First-principles data

Calculations on ZnMg5 (space group P-62m) with PET-OMat-S (machine-learned potential) yield a ΔE_mix vs. P63/mmc Zn and P63/mmc Mg of -9.259 meV atom⁻¹.